Simulation summary

* Mg2CuGa intermetallic [P2_1/m, #11]: r²SCAN mean Bader charge (Mg) 1.51 e, mean Bader charge (Cu) -1.61 e, mean Bader charge (Ga) -1.42 e
* magnesium platinum germanide (Mg5Pt6Ge) [Cmmm, #65]: r²SCAN mean Bader charge (Mg) 1.63 e, mean Bader charge (Pt) -1.43 e, mean Bader charge (Ge) 0.45 e
* Ca4AlSn3 intermetallic [I4/mcm, #140]: r²SCAN mean Bader charge (Ca) 1.32 e, mean Bader charge (Al) 0.55 e, mean Bader charge (Sn) -1.95 e
* ScPd2Zn2 [C2/m]: r²SCAN mean Bader charge (Sc) 1.62 e, mean Bader charge (Pd) -0.88 e, mean Bader charge (Zn) 0.07 e
* Fr2AgAuCl6 [I4/mmm]: r²SCAN+rVV10 mean Bader charge (Fr) 0.89 e, mean Bader charge (Ag) 0.68 e, mean Bader charge (Au) 0.78 e, mean Bader charge (Cl) -0.54 e
* calcium yttrium ruthenium oxide (Ca2YRuO6) [Pc, #7]: r²SCAN mean Bader charge (Ca) 1.58 e, mean Bader charge (Y) 2.23 e, mean Bader charge (Ru) 2.13 e, mean Bader charge (O) -1.25 e
* Mn2FeRu intermetallic [F-43m, #216]: r²SCAN mean Bader charge (Mn) 0.44 e, mean Bader charge (Fe) 0.19 e, mean Bader charge (Ru) -1.07 e
* potassium protactinium plutonium sulfide (K3PaPu2S6) [C2/m, #12]: r²SCAN+rVV10 mean Bader charge (K) 0.80 e, mean Bader charge (Pa) 2.18 e, mean Bader charge (Pu) 1.69 e, mean Bader charge (S) -1.33 e
* ScHfIrAu intermetallic [P4mm, #99]: r²SCAN mean Bader charge (Sc) 1.63 e, mean Bader charge (Hf) 1.73 e, mean Bader charge (Ir) -1.89 e, mean Bader charge (Au) -1.47 e
* EuHI [P4/nmm, #129]: r²SCAN+rVV10 mean Bader charge (Eu) 1.44 e, mean Bader charge (H) -0.71 e, mean Bader charge (I) -0.73 e
* Fe2CdAsO4 [C2/c, #15]: r²SCAN+U mean Bader charge (Cd) 1.28 e, mean Bader charge (Fe) 1.42 e, mean Bader charge (As) 1.06 e, mean Bader charge (O) -1.29 e
* Ca2Pd4Sn3Ge [P-4m2]: r²SCAN mean Bader charge (Ca) 1.45 e, mean Bader charge (Pd) -0.86 e, mean Bader charge (Sn) 0.21 e, mean Bader charge (Ge) -0.10 e
* Yb3Cu6Sn5 [Immm]: r²SCAN mean Bader charge (Yb) 1.39 e, mean Bader charge (Cu) -0.34 e, mean Bader charge (Sn) -0.43 e
* MnZn intermetallic [P4/nmm, #129]: r²SCAN mean Bader charge (Mn) 0.23 e, mean Bader charge (Zn) -0.23 e
* strontium yttrium selenide (SrY2Se4) [Pnma, #62]: r²SCAN+rVV10 mean Bader charge (Sr) 1.54 e, mean Bader charge (Y) 1.97 e, mean Bader charge (Se) -1.37 e
* Ni5PtAl2 [Pbam]: r²SCAN mean Bader charge (Ni) -0.48 e, mean Bader charge (Pt) -1.71 e, mean Bader charge (Al) 2.06 e
* NiPtS4 [C2/m]: r²SCAN+rVV10 mean Bader charge (Ni) 0.74 e, mean Bader charge (Pt) 0.52 e, mean Bader charge (S) -0.32 e
* Cs2H2SiP4O14 [P-1, #2]: r²SCAN mean Bader charge (Cs) 0.93 e, mean Bader charge (H) 0.69 e, mean Bader charge (Si) 3.38 e, mean Bader charge (P) 3.88 e, mean Bader charge (O) -1.58 e
* TlHg2InBr4 [P1]: r²SCAN+rVV10 mean Bader charge (Tl) 0.66 e, mean Bader charge (Hg) 0.03 e, mean Bader charge (In) 1.43 e, mean Bader charge (Br) -0.54 e
* Hf2MoGa5 intermetallic [I4/mmm, #139]: r²SCAN mean Bader charge (Hf) 1.31 e, mean Bader charge (Mo) -0.21 e, mean Bader charge (Ga) -0.48 e
* Tl6Br3ClF2 [C2/m]: r²SCAN+rVV10 mean Bader charge (Tl) 0.72 e, mean Bader charge (Br) -0.65 e, mean Bader charge (Cl) -0.72 e, mean Bader charge (F) -0.83 e
* barium palladium aluminum boride (Ba2Pd6AlB) [R-3m, #166]: r²SCAN mean Bader charge (Ba) 1.26 e, mean Bader charge (Pd) -0.66 e, mean Bader charge (Al) 1.40 e, mean Bader charge (B) 0.04 e
* K2WF7 [C2/c]: r²SCAN+U mean Bader charge (K) 0.92 e, mean Bader charge (W) 3.19 e, mean Bader charge (F) -0.72 e
* W7Mo intermetallic [R-3m, #166]: r²SCAN mean Bader charge (W) -0.02 e, mean Bader charge (Mo) 0.16 e